Simulation summary

When monoclinic VInCa$_{2}$O$_{6}$ in P2$_{1}$/c is calculated with HSE06 hybrid DFT, the high-frequency dielectric constant ε$_{∞}$ is 5.00, the index of refraction is 2.24, the optical anisotropy Δn is 0.032, the below-gap reflectance is 0.146 and the electronic part of the polarisability (α$_{el}$) is 16.0 Å³ per formula unit.

We ran r2SCAN+rVV10 and r2SCAN on hexagonal ZnBaOTe in P6$_{3}$mc and found that its mean longitudinal optical phonon energy is 30 meV.

We ran r2SCAN meta-GGA on stannite CuZn2InS4 in I-42m (remark: signs depend on the cell's orientation) and found that its second-order nonlinear coefficient d$_{14}$ is 5.11 pm/V.

When orthorhombic ZrCaO$_{3}$ (at 600 K) is calculated with r2SCAN meta-GGA, the κ$_{ph}$ ∥ a is 2.3 W m-1 K-1, the lattice thermal conductivity along [010] is 2.6 W m-1 K-1 and the lattice thermal conductivity κ$_{l}$ in the c direction is 2.6 W m-1 K-1.

When rhombohedral BiScB$_{2}$O$_{6}$ in R$\bar{3}$ is calculated with r2SCAN meta-GGA, the root-mean-square displacement of Bi along one axis at 298 K is 0.079 Å, the root-mean-square displacement of Sc along one axis at 298 K is 0.072 Å, the root-mean-square displacement of B along one axis at 298 K is 0.077 Å and the root-mean-square displacement of O along one axis at 298 K is 0.094 Å.

When monoclinic Ta$_{2}$Mg$_{3}$O$_{8}$ in C2/c is calculated with r2SCAN meta-GGA, the root-mean-square displacement of Mg along one axis at 0 K is 0.052 Å, the root-mean-square displacement of Ta along one axis at 0 K is 0.029 Å and the root-mean-square displacement of O along one axis at 0 K is 0.056 Å.

When hexagonal NiYP in P6$_{3}$/mmc is calculated with r2SCAN meta-GGA, the ω$_{max}$ is 381 cm⁻¹, the first moment of the normalized phonon density of states is 206 cm⁻¹, the Debye characteristic temperature from the first moment of the phonon spectrum is 394 K, the width of the largest phonon bandgap is 93 cm⁻¹, the zero-point vibrational energy is 38.2 meV per atom and the specific heat at constant volume at 298 K is 0.382 J/(g K).

When MgCdSe2 in I-42d is calculated with r2SCAN and r2SCAN+rVV10, the refractive index n$_{⊥}$ for polarisation normal to c is 2.269 and the index of refraction for c-polarized light is 2.267.